Calculated properties

Q: What does RPBE give for a Ti adatom on W(211) (remark: the same calculation in r2SCAN+rVV10 missed its lab check on metal adatoms)?
A: The adsorption energy referenced to the isolated gas-phase atom (negative if bound) is -5.432 eV.

Task: estimate the r2SCAN result for a complex of an O monovacancy and a substitutional La impurity at the Zr site in ordered Hf0.5Zr0.5O2 (space group Pc, monoclinic) (polar orthorhombic polymorph, (001) planes occupied alternately by hafnium and zirconium, defect of net charge -1 at the oxygen position 2.04 to 2.16 Å from 2 Zr and 2.13 Å from 1 Hf) (remark: such values missed their lab check).
Answer: initial-state ΔBE(O 1s) vs. defect-free crystal (single atom at r = 2.4 Å from defect center) -0.33 eV, oxygen 1s initial-state core-level shift (CLS) in binding energy with respect to the pristine crystal, for the one atom with the lower value among 2 inequivalent types 2.6 Å from the center of the defect -0.25 eV, O 1s BE(defective) − BE(pristine), initial state only, single atom, higher-valued of 2 kinds of site at 2.6 Å from the defect centre 0.09 eV, initial-state ΔBE(O 1s) vs. defect-free crystal (single atom at r = 2.7 Å from defect center) -0.40 eV, oxygen 1s initial-state core-level shift (CLS) in binding energy with respect to the pristine crystal, for the one atom with the lower value among 2 inequivalent types 2.9 Å from the center of the defect -0.34 eV and O 1s BE(defective) − BE(pristine), initial state only, single atom, higher-valued of 2 kinds of site at 2.9 Å from the defect centre 0.04 eV

Q: What does r2SCAN-D4/SMD//B3LYP-D4 with no outer waters and a literature proton hydration energy give for the reaction [Au(NO3)(H2O)](aq) ⇌ [Au(NO3)(OH)]⁻(aq) + H⁺(aq) (ligand, in any protonation state: nitrate) (remark: the same calculation in ωB97M-V/SMD missed its lab check; the method's mean absolute error on like measurements is 4.0 log units)?
A: The −log Ka at 25 °C is 2.3.

Task: estimate the r2SCAN + T-matrix and Boltzmann transport result for a substitutional Zr impurity at the B site in cubic BN (space group F-43m, cubic) (zero net charge, N↑ − N↓ = 1) (remark: this method missed its lab check; leaves out scattering by the defect's spin or reorientation; the force constants are rough).
Answer: κL at 300 K with 1 × 10¹⁷ defects/cm³ 807 W/(m K), phonon thermal conductivity at 300 K and a defect density of 1 × 10¹⁸ cm⁻³ 767 W/(m K), lattice thermal conductivity at 300 K for a defect concentration of 1 × 10¹⁹ cm⁻³ 593 W/(m K), kph (300 K, defect conc. 1e20 cm⁻³) 244 W/(m K) and lattice thermal conductivity at 300 K for a defect concentration of 1 × 10²¹ cm⁻³ 55.9 W/(m K)